Simulation summary

fluorine on oxygen's site in a stack of monoclinic HfO₂(010) sandwiched between TiN(001) electrodes with 3.7 more oxygen atoms per nm², 4.7 angstrom from the electrode's outer atomic plane at interface no. 1, inside monoclinic HfO₂, bonding partners 3 Hf, 9.4×10¹³ per square centimetre by HSE06 (remark: one site in one model) => Bader electron transfer from the defect to the electrode 0.61, d(F–Hf), shortest bond of the F atom 2.060 Å, QTAIM atomic charge of F -0.80 e